Task: estimate the PET-OMAD-S (machine-learned potential) result for Sc₈GaB₁₈ (space group C2/m, no. 12) (close pair).
Answer: energy of the pair relative to the two isolated defects 0.065 eV

Q: What does HSE06 give for Nb₁₀LiGa₇ (space group P1, no. 1) (middle pair) (remark: doubtful: it includes the strain energy of another functional's geometry)?
A: The energy of the pair relative to the two isolated defects is 0.025 eV.

Q: What does vdW-DF-cx give for Rb₄Sn₂Te₉I (space group Cm, no. 8) (middle pair) (remark: doubtful: it includes the strain energy of another functional's geometry)?
A: The energy of the pair relative to the two isolated defects is 0.267 eV.

Q: What does PBEsol give for Pd₆Bi₅AsSb₂ (space group P1, no. 1) (close pair) (remark: doubtful: the cells may differ in a second way, such as a distortion that only some of them made, so their differences needn't come from the stated change)?
A: The energy of the pair relative to the two isolated defects is -0.357 eV.

Q: What does BEEF-vdW give for In₇Al₂₈As₁₂S₂Sb₂₁ (space group P1, no. 1) (far pair) (remark: doubtful: it includes the strain energy of another functional's geometry)?
A: The energy of the pair relative to the two isolated defects is 0.262 eV.

Task: estimate the PET-OMat-S (machine-learned potential) result for AlCo₇Si₈ (space group P1, no. 1) (far pair).
Answer: energy of the pair relative to the two isolated defects 0.577 eV

Q: What does SevenNet-l3i5 (machine-learned potential) give for Cs6Li9S2Br13 (space group P1) (middle pair)?
A: The energy of the pair relative to the two isolated defects is -1.010 eV.

Task: estimate the BEEF-vdW result for Mg₅Pt₂₀Zn₁₃Sn₂ (space group I4, no. 79) (close pair) (remark: doubtful: it includes the strain energy of another functional's geometry).
Answer: energy of the pair relative to the two isolated defects 0.186 eV

Task: estimate the r2SCAN+rVV10+SOC result for Ta₃W₃S₆SbTe₅ (space group Cm, no. 8) (middle pair) (remark: doubtful: it includes the strain energy of another functional's geometry).
Answer: energy of the pair relative to the two isolated defects -0.673 eV

Q: What does CHGNet 0.3.0+D3(BJ) (machine-learned potential) give for ZnIn₆P₅As₂ (space group C2, no. 5) (far pair)?
A: The energy of the pair relative to the two isolated defects is -0.048 eV.

Task: estimate the optPBE-vdW result for Cd₃Hg₂ZnSbSe₅ (space group Cm, no. 8) (far pair) (remark: doubtful: it includes the strain energy of another functional's geometry).
Answer: energy of the pair relative to the two isolated defects 0.016 eV

Q: What does LDA give for Rh₄LiSn₇ (space group P1, no. 1) (middle pair) (remark: doubtful: it includes the strain energy of another functional's geometry)?
A: The energy of the pair relative to the two isolated defects is 0.077 eV.